rhombohedral Co<sub>7</sub>Ge<sub>2</sub>Si<sub>16</sub> (R-3m) by DFT-r2SCAN → formation energy per atom -0.30 eV per atom